Computed values

Formula  Space group  System  Functional  Result
matlockite (PbFCl)  -  biaxially strained by -2.25% in the (001) plane, cell otherwise fixed  PBEsol  strain energy per atom 9.908 meV atom⁻¹; mean in-plane stress σ∥ (positive = tensile) -3.436 GPa
AsPN2Cl4  Cm, no. 8  -  PBE+D3(BJ)  lattice parameter a 6.661 Å; b 11.49 Å; lattice constant c 4.975 Å; mass per unit volume 2.404 g/cm3; mean nearest-neighbour (NN) spacing 1.860 Å; β (conventional cell) 90.36 deg
ScInN2  R-3m, no. 166  -  BLYP  calculated lowest direct band-gap energy E_dir 2.602 eV
Ga4TeSeS2  P3m1, no. 156  biaxially strained by +0.8% in the (0001) plane  PBE+D3(BJ)  mean atomic volume 24.7 Å^3/atom